Calculated properties

DFT (r2SCAN) predicts that the (001) surface of Nb3WIr2Pt6 (Pmm2) has an E_surf of 2.4 J/m².
DFT (r2SCAN) predicts that the (100) face of Ba10CuB5N12 (P42/m, #84) (remark: perhaps lowered by a distortion) has an E_surf of 0.8 J/m².
r2SCAN+rVV10 predicts that the (010) face of Tl2CuVSe4 (C2, #5) has an E_surf of 0.2 J/m².
r2SCAN+rVV10 gives the (102) surface of Na2LiBa4AgTe4F4 (P222) an E_surf of 0.6 J/m².
DFT (r2SCAN) predicts that the (112) face of NbPtAl (Cmcm, #63) has an E_surf of 2.2 J/m².
DFT (r2SCAN) predicts that the (121) face of lithium iron nitride (Ibam, #72) has an E_surf of 0.9 J/m².
DFT (r2SCAN) predicts that the (010) face of Li3Ti3Ta5Ir8Si8 (Pmm2, #25) has an E_surf of 2.8 J/m².
DFT (r2SCAN) gives the (221) face of LaReBeB3 (Cmmm, #65) an E_surf of 1.8 J/m².
DFT (r2SCAN) gives the (101) face of C11b tungsten disilicide an E_surf of 2.3 J/m².
r2SCAN+rVV10 predicts that the (221) surface of NiIn4 (Cmce) (no spin) has an E_surf of 0.8 J/m².
DFT (r2SCAN) predicts that the (110) face of AlIr2O6 (Pbcn, #60) has an E_surf of 1.6 J/m².
DFT (r2SCAN) gives the (110) face of TlAgF2 (Pnma, #62) (remark: perhaps lowered by a distortion) an E_surf of 0.2 J/m².
DFT (r2SCAN) gives the (010) face of Ba3ZnO4 (Pmc21, #26) an E_surf of 0.5 J/m².
r2SCAN+rVV10 predicts that the (010) surface of Sr2CaO3 (Fddd) has an E_surf of 0.8 J/m².
r2SCAN+rVV10 predicts that the (210) face of Al4BiSb3 (Pmn21, #31) has an E_surf of 0.6 J/m².
r2SCAN+rVV10 gives the (100) face of tin(IV) selenite (Pa-3, #205) an E_surf of 0.6 J/m².
DFT (r2SCAN) predicts that the (211) face of KInTe2 (I4/mcm, #140) has an E_surf of 0.3 J/m².
r2SCAN+rVV10 gives the (100) surface of PbHf3Si4O16 (P-4m2) an E_surf of 1.3 J/m².
DFT (r2SCAN) predicts that the (20-1) face of Cu2ZrSe3 (C2/m, #12) has an E_surf of 0.2 J/m².
DFT (r2SCAN) predicts that the (10-17) face of MgVO2 (R-3m, #166) (remark: may be polar) has an E_surf of 1.7 J/m².
r2SCAN+rVV10 predicts that the (110) face of Rh2ZnTe (Fm-3m, #225) has an E_surf of 0.7 J/m².
DFT (r2SCAN) gives the (212) face of TiW2Au (P42/mmc, #131) an E_surf of 2.5 J/m².
In experiments on ZnTe (F-43m), the surface energy is 0.56 J/m² ((110) face, fracture energy, fracture experiments). r2SCAN+rVV10 predicts that the (10-10) face of wurtzite zinc telluride has an E_surf of 0.4 J/m².
DFT (r2SCAN) predicts that the (112) face of aluminium vanadate (Cmcm, #63) has an E_surf of 0.7 J/m².
DFT (r2SCAN) gives the (001) face of Sr16Bi7PdPtSc7O48 (P-1, #2) (remark: may be polar) an E_surf of 1.2 J/m².
DFT (r2SCAN) gives the (20-21) face of TiTcSi (P-62m, #189) an E_surf of 2.8 J/m².
DFT (r2SCAN) predicts that the (111) face of full-Heusler Co2MnGe has an E_surf of 2.4 J/m².
r2SCAN+rVV10 gives the (103) surface of CdSiP2 (I-42d) an E_surf of 1.1 J/m².
DFT (r2SCAN) predicts that the (10-11) face of SrNi4B (P6/mmm, #191) (no spin) has an E_surf of 1.6 J/m².
DFT (r2SCAN) gives the (101) face of Mg2RhCuSb2 (P-4m2, #115) an E_surf of 1.0 J/m².
DFT (r2SCAN) predicts that the (0001) face of Zr32O9N27 (P31m, #157) has an E_surf of 1.9 J/m².
r2SCAN+rVV10 predicts that the (001) face of SnGe4 (I41/a, #88) has an E_surf of 1.2 J/m².